Calculated properties

At the r²SCAN+rVV10 level, a full inhibitor layer of chlorotrimethylsilane (bound by SiMe3Cl → SiC3H9* + Cl*) on clean TiN(100) (2.2 molecules per nm² in a 1.78 nm² surface cell) (remark: its electronic state is in doubt) shows a maximum pinhole diameter after loss of the most weakly bound molecule of 4.4 Å, a fractional surface coverage by the molecules' van der Waals spheres of 0.90, a widest opening diameter of 1.8 Å and a mean molecular height above the surface, measured to the topmost atom of 4.8 Å.
At the r²SCAN+rVV10 level, a full inhibitor layer of CF3COOH (bound by CF3COOH → C2OF3* + O* + ½ H2) on clean W(110) surface (3.4 molecules per nm² in a 1.48 nm² surface cell) (remark: the first product reacted further) shows a maximum pinhole diameter after loss of the most weakly bound molecule of 2.7 Å, a fractional surface coverage by the molecules' van der Waals spheres of 0.82, a widest opening diameter of 2.6 Å and a mean molecular height above the surface, measured to the topmost atom of 3.8 Å.
At the r²SCAN+rVV10 level, a full inhibitor layer of butanethiol (bound by BuSH + F* → C4H9S* + HF) on amorphous HfO2 with 6.7 × 10¹⁴ F atoms/cm² (4.2 molecules per nm² in a 1.19 nm² surface cell) (remark: one patch of a glass that a learned potential made; sensitive to the site; the full layer is unfavourable at 200 °C and 100 Pa; the slab has a lower form; this layer may not form) shows a maximum pinhole diameter after loss of the most weakly bound molecule of 3.6 Å, a fractional surface coverage by the molecules' van der Waals spheres of 0.96, a widest opening diameter of 1.1 Å and a mean molecular height above the surface, measured to the topmost atom of 4.4 Å.
According to r²SCAN+rVV10, a full inhibitor layer of benzoic acid (bound by PhCOOH + NH2* → C7H5O2* + NH3) on amorphous Si3N4 with 4.3 NH2 and 4.3 NH per 100 Å² of surface (4.3 molecules per nm² in a 1.16 nm² surface cell) (remark: one patch of a glass that a learned potential made; the slab has a lower form) has a maximum pinhole diameter after loss of the most weakly bound molecule of 2.5 Å, a fractional surface coverage by the molecules' van der Waals spheres of 0.97, a widest opening diameter of 0.7 Å and a mean molecular height above the surface, measured to the topmost atom of 5.5 Å.
According to r²SCAN+rVV10, a full inhibitor layer of octylphosphonic acid (bound by OctPO3H2 + OH* → PC8H18O3* + H2O) on OH-terminated amorphous SiO2 (4.1 OH nm⁻²) (4.1 molecules per nm² in a 1.45 nm² surface cell) (remark: one patch of a glass that a learned potential made; the slab has a lower form) has a maximum pinhole diameter after loss of the most weakly bound molecule of 0.7 Å, a fractional surface coverage by the molecules' van der Waals spheres of 1, a widest opening diameter of 0.2 Å and a mean molecular height above the surface, measured to the topmost atom of 9.7 Å.
According to r²SCAN+rVV10, a full inhibitor layer of p-toluidine (bound by toluidine → C7H8N* + ½ H2) on clean Ru(0001) surface (1.9 molecules per nm² in a 1.57 nm² surface cell) has a maximum pinhole diameter after loss of the most weakly bound molecule of 6.1 Å, a fractional surface coverage by the molecules' van der Waals spheres of 0.84, a widest opening diameter of 1.8 Å and a mean molecular height above the surface, measured to the topmost atom of 4.1 Å.
According to r²SCAN+rVV10, a full inhibitor layer of imidazole (bound by imidazole → imidazole*) on OH-terminated amorphous Al2O3 (7.2 OH nm⁻²) (1.8 molecules per nm² in a 1.11 nm² surface cell) (remark: one more molecule would fit; one patch of a glass that a learned potential made; the slab has a lower form) has a maximum pinhole diameter after loss of the most weakly bound molecule of 8.7 Å, a fractional surface coverage by the molecules' van der Waals spheres of 0.36, a widest opening diameter of 6.8 Å and a mean molecular height above the surface, measured to the topmost atom of 3.2 Å.
At the r²SCAN+rVV10 level, a full inhibitor layer of phenol (bound by phenol → C6H5O* + ½ H2) on bare Mo(110) (1.54 nm² cell, 2.6 molecules per nm²) shows a maximum pinhole diameter after loss of the most weakly bound molecule of 5.4 Å, a fractional surface coverage by the molecules' van der Waals spheres of 0.92, a widest opening diameter of 1.2 Å and a mean molecular height above the surface, measured to the topmost atom of 2.8 Å.
At the r²SCAN+rVV10 level, a full inhibitor layer of (dimethylamino)trimethylsilane (bound by SiMe3(NMe2) → SiC5H14N* + ½ H2) on clean Co(0001) surface (2.0 molecules per nm² in a 1.47 nm² surface cell) shows a maximum pinhole diameter after loss of the most weakly bound molecule of 6.4 Å, a fractional surface coverage by the molecules' van der Waals spheres of 0.81, a widest opening diameter of 2.8 Å and a mean molecular height above the surface, measured to the topmost atom of 5.9 Å.
At the r²SCAN+rVV10 level, a full inhibitor layer of benzoic acid (bound by PhCOOH → C7H5O2* + ½ H2) on clean Cu(111) surface (5.4 molecules per nm² in a 1.48 nm² surface cell) shows a maximum pinhole diameter after loss of the most weakly bound molecule of 1.0 Å, a fractional surface coverage by the molecules' van der Waals spheres of 0.99, a widest opening diameter of 0.3 Å and a mean molecular height above the surface, measured to the topmost atom of 7.8 Å.
At the r²SCAN+rVV10 level, a full inhibitor layer of butanal (bound by butanal + H* → C4H9O*) on hydroxylated monoclinic ZrO2 (-111) surface with a bridging OH density of 4.5 nm⁻² (3.0 molecules per nm² in a 1.33 nm² surface cell) shows a maximum pinhole diameter after loss of the most weakly bound molecule of 4.0 Å, a fractional surface coverage by the molecules' van der Waals spheres of 0.84, a widest opening diameter of 2.4 Å and a mean molecular height above the surface, measured to the topmost atom of 4.2 Å.